Simulation summary

Cu self-diffusion in bulk fcc Cu; DFT (PBEsol) (remark: the same calculation in r2SCAN missed its lab check); migration barrier of the Cu vacancy 0.81 eV; migration barrier of the Cu self-interstitial 0.14 eV